According to HSE, Ruddlesden–Popper bilayer strontium ruthenate [I4/mmm] has a largest spin moment on one atom of 1.510 μB.
According to GGA-PBEsol, Mn2N [P-31m] (spins 120° order) has a largest spin moment on one atom of 1.589 μB, an energy relative to the parallel start of -15.02 meV per Mn atom and a density of states within about 0.2 eV of the Fermi level of 1.082 states/eV per atom. In the lab, Mn2N (ξ-Fe2N type, Pbcn) shows an ordered moment of 1.4 μB (for Mn, 230 K, neutron diffraction).
According to r²SCAN, SbNi₇O₁₂ [Cm] has a largest spin moment on one atom of 1.120 μB.
At the HSE level, MnTiH₆ [R3̄m] shows a largest spin moment on one atom of 3.433 μB.